Calculated properties

gas-phase silylation reaction GeH4 + Si2H6 → GeH3SiH3 + SiH4
functional: ωB97X-D3(BJ)
reaction entropy change ΔS at 298 K and a pressure of 1 bar: 5.3 J/(mol K)
ΔZPE_rxn: 0.6 kJ mol⁻¹

the reaction cyclo[CCHCHCHCHCH]* → CHCHCHCCHCH* on Ru(10-11)
functional: rev-vdW-DF2
remark: not checked against measurements
reaction energy with each species adsorbed separately: -0.04 eV